Within ωB97M-V/SMD//B3LYP-D4, the intermediate for W-O bond breaking in WO3 wet etching by aqueous F⁻ (cluster model WO2(OH)-OWO2OH) (2 further explicit waters, etchant at 1 mol/L, a path on which the metal first binds the new group; at this point: with the bond whole and a new group other than water on the metal) is found to have a W-O Wiberg bond order (bond to the leaving group) of 0.73, an intrinsic atomic orbital charge on the central W of 2.10 e, an intrinsic atomic orbital charge on the leaving O of -0.84 e and a W-F Wiberg bond order (new bond) of 0.59.